We ran LDA on BiIn₂Au₂ (P3m1) and found that its density of states within about 0.2 eV of the Fermi level is 0.421 states/eV per atom.
When AuIrRh₂Mg₄ (R3̄m) is calculated with r2SCAN, the density of states within about 0.2 eV of the Fermi level is 0.362 states/eV per atom.
We ran HSE06 on Zn₄AuBa₅ (P4/mmm) and found that its density of states within about 0.2 eV of the Fermi level is 0.802 states/eV per atom.
When PtCuPTe2 (Cmc21) (+1% biaxial strain in the (100) plane) is calculated with OFR2, the density of states within about 0.2 eV of the Fermi level is 0.255 states/eV per atom.
We ran SCAN on Pd₂IrTi₃Ge₂Si (Amm2) and found that its density of states within about 0.2 eV of the Fermi level is 0.698 states/eV per atom.
When Sc2PdCu2 (I4/mmm) is calculated with r2SCAN, the density of states within about 0.2 eV of the Fermi level is 0.426 states/eV per atom.
We ran HSE06 on Ti₃Te (Pm3̄n) (-1% [001] uniaxial strain) and found that its density of states within about 0.2 eV of the Fermi level is 1.146 states/eV per atom, its energy relative to the unstrained cell is -0.324 meV/atom and its uniaxial stress, positive in tension is 0.552 GPa.
We ran LDA on TiPd2CoSi4 (Pm) and found that its density of states within about 0.2 eV of the Fermi level is 0.445 states/eV per atom.
We ran r²SCAN+D4 on CTe₂ (Cmce) (6 GPa) and found that its density of states within about 0.2 eV of the Fermi level is 0.193 states/eV per atom.
When RhMo₃ (Pm3̄n) is calculated with WC+SOC, the density of states within about 0.2 eV of the Fermi level is 1.351 states/eV per atom.
We ran AM05 on rhombohedral Bi (R3̄m) (+0.75% [11̄00]/[112̄0] shear strain) (remark: doubtful: the k-mesh, or the interpolation on it, may be too coarse) and found that its density of states within about 0.2 eV of the Fermi level is 0.117 states/eV per atom.
We ran r2SCAN on Ni₃Sb (P6₃/mmc) and found that its density of states within about 0.2 eV of the Fermi level is 0.745 states/eV per atom.
When BiLu₅S₄ (Immm) is calculated with PBEsol, the density of states within about 0.2 eV of the Fermi level is 0.398 states/eV per atom, the shear modulus (Hill average) is 43.25 GPa, the Young's modulus (Hill average) is 112.5 GPa, the Poisson's ratio (Hill average) is 0.301, the longitudinal speed of sound in a polycrystal is 3.956 km/s and the transverse speed of sound in a polycrystal is 2.110 km/s.
When Ir₇Ni (I4/mmm) is calculated with SG4, the density of states within about 0.2 eV of the Fermi level is 1.157 states/eV per atom, the shear modulus (Hill average) is 207.6 GPa, the Young's modulus (Hill average) is 525.0 GPa, the elastic constant C11 is 587.1 GPa, the elastic constant C12 is 270.9 GPa and the elastic constant C13 is 261.2 GPa.
When In₄La₃Ge₂ (C2/m) (under biaxial strain of -3% in the (001) plane) is calculated with HSE06, the density of states within about 0.2 eV of the Fermi level is 0.292 states/eV per atom, the energy relative to the unstrained cell is 27.80 meV/atom and the mean in-plane stress, positive in tension is -5.785 GPa.
When Sc6MgZnO2 (Fm-3m) (+0.8% biaxial strain in the (110) plane) is calculated with r²SCAN+D3(BJ), the density of states within about 0.2 eV of the Fermi level is 0.479 states/eV per atom, the energy relative to the unstrained cell is 1.573 meV/atom and the mean in-plane stress, positive in tension is 1.834 GPa.
We ran r²SCAN+rVV10 on Nb₄Ti (C2/m) (+1.6% [100] uniaxial strain) and found that its density of states within about 0.2 eV of the Fermi level is 1.306 states/eV per atom.
We ran PBEsol on TiPt3 (Pmmn) and found that its density of states within about 0.2 eV of the Fermi level is 0.435 states/eV per atom.
We ran r2SCAN on CuNi₄Ta₃ (Pmmm) and found that its density of states within about 0.2 eV of the Fermi level is 0.840 states/eV per atom.
When Al₃Fe₅ (Cmmm) is calculated with HISS (remark: doubtful: the cells may be in different spin or electronic states, so their differences needn't come from the stated change), the density of states within about 0.2 eV of the Fermi level is 0.225 states/eV per atom, the spin polarisation near the Fermi level is 0.97 % and the largest spin moment on one atom is 3.039 μB.
We ran HSE06 on C15b Ni₄YMg and found that its density of states within about 0.2 eV of the Fermi level is 0.365 states/eV per atom.
We ran SCAN on 3R-TaSe₂ (6 GPa) and found that its density of states within about 0.2 eV of the Fermi level is 0.734 states/eV per atom and its mean Fermi velocity is 3.066 10⁵ m/s.
When PbTi₂N (R3̄m) is calculated with r²SCAN-L, the density of states within about 0.2 eV of the Fermi level is 0.598 states/eV per atom and the mean Fermi velocity is 4.315 10⁵ m/s.
We ran HSE06 on rutile WO2 (P42/mnm) (at 3 GPa) and found that its density of states within about 0.2 eV of the Fermi level is 0.147 states/eV per atom.
When PtPdV₆ (Pm3̄) (cell parameters taken from Ta₆PdPt) is calculated with revTPSS, the density of states within about 0.2 eV of the Fermi level is 1.780 states/eV per atom.
We ran r2SCAN on AuIr₂Zr (P4/mmm) (-1% [001] uniaxial strain) and found that its density of states within about 0.2 eV of the Fermi level is 0.719 states/eV per atom, its mean Fermi velocity is 3.528 10⁵ m/s, its energy relative to the unstrained cell is 1.097 meV/atom and its uniaxial stress, positive in tension is -2.408 GPa.
When NiCoW₂Si₂ (R3̄m) is calculated with LDA, the density of states within about 0.2 eV of the Fermi level is 0.741 states/eV per atom.
We ran PBEsol on Co₅Sc (P6/mmm) (cell parameters taken from YCo₅) and found that its density of states within about 0.2 eV of the Fermi level is 1.578 states/eV per atom, its spin polarisation near the Fermi level is -77.60 % and its largest spin moment on one atom is 1.526 μB.
We ran r2SCAN on Pt₅Sc₄Y (P4/mmm) (remark: doubtful) and found that its density of states within about 0.2 eV of the Fermi level is 0.443 states/eV per atom.
We ran r2SCAN on Au₄Ti (I4/m) (+1% [100] uniaxial strain) and found that its density of states within about 0.2 eV of the Fermi level is 0.638 states/eV per atom.
When AuPbBi (P3m1) is calculated with rSCAN, the density of states within about 0.2 eV of the Fermi level is 0.415 states/eV per atom and the mean Fermi velocity is 9.014 10⁵ m/s.
When NbLa₂SrO₆ (R3̄) is calculated with PBEsol, the density of states within about 0.2 eV of the Fermi level is 0.484 states/eV per atom.